First-principles data

single titanium adatom on tungsten (110) subjected to 1.5% in-plane biaxial compression; RPBE (remark: the same calculation in r2SCAN+rVV10 missed its lab check on metal adatoms); adsorption energy from the free atom (negative if bound) -4.950 eV
single Zn atom adsorbed on Pd(111); r2SCAN+rVV10 (remark: this method missed its lab check on metal adatoms; the slab's magnetism may be an artefact); adsorption energy from the free atom (negative if bound) -2.293 eV
single titanium adatom on iridium (111) subjected to 3% in-plane biaxial compression; r2SCAN+rVV10 (remark: this method missed its lab check on metal adatoms); adsorption energy from the free atom (negative if bound) -6.141 eV
Si on 1L 1T-HfSe2 (one adsorbed atom); rev-vdW-DF2 (remark: not checked against measurements); adsorption energy from the free atom (negative if bound) -2.673 eV
single tungsten adatom on Al(111) whose surface layer is a quarter Pd; DFT-PBEsol (remark: the same calculation in r2SCAN+rVV10 missed its lab check on metal adatoms; a lower site may have been missed; the adatom is metastable, as it's lower once it enters or rearranges the surface; the adatom is partly embedded, or the surface buckles under it; functionals disagree on its spin; the added element's arrangement is assumed); adsorption energy from the free atom (negative if bound) -5.784 eV
a single Bi adatom on Mo(211); r2SCAN+rVV10 (remark: this method missed its lab check on metal adatoms; the slab's magnetism may be an artefact); adsorption energy from the free atom (negative if bound) -4.809 eV